Computed values

Crystal	Space group	Case	Method	Remark	²⁹Si isotropic hyperfine coupling constant [MHz]	²⁹Si dipolar hyperfine coupling T (A∥ = a_iso + 2T) [MHz]
zircon-type hafnium silicate	-	fluorine–titanium complex (F_O–Ti_Hf), charge 0, spin 1/2, about Cs symmetry, nucleus: Si with 4 O at 1.63 to 1.64 Å, 3.58 Å from the atom with the most spin	DD-PBE0 on HSE06 geometries	the isotropic part lacks core polarization	-2.48	-0.46
silicon (Si)	-	selenium–oxygen complex (Se_Si–O_i), charge +1, spin 1/2, about Cs symmetry, nucleus: Si with 4 Si at 2.35 to 2.37 Å, 5.82 Å from the atom with the most spin, mean of 2 alike	HSE06	probably depends on the cell's size; the isotropic part lacks core polarization	-18.1	-0.54
4H-silicon carbide	-	nitrogen–titanium complex (N_C–Ti_Si), 4H polytype, charge 0, spin 1/2, on the hexagonal site of C and the quasi-cubic site of Si, about Cs symmetry, nucleus: Si with 4 C at 1.85 to 1.91 Å, 3.22 Å from the atom with the most spin	HSE06	the isotropic part lacks core polarization	-39.5	-1.72
quartz (silica)	P3221, no. 154	germanium–hafnium complex (Ge_Si–Hf_Si), charge -1, spin 1/2, about C1 symmetry, nucleus: Si with 4 O at 1.59 to 1.64 Å, 3.08 Å from the atom with the most spin	r²SCAN on HSE06 geometries	a lower, rearranged state exists; the isotropic part lacks core polarization	-19.2	-2.26
beta-silicon nitride	P63/m, no. 176	rhodium substituting for silicon, charge 0, spin 1/2, about Cs symmetry, nucleus: Si with 4 N at 1.69 to 1.74 Å, 3.13 Å from the atom with the most spin, mean of 2 alike	DD-PBE0 on HSE06 geometries	the isotropic part lacks core polarization	-20.8	-1.75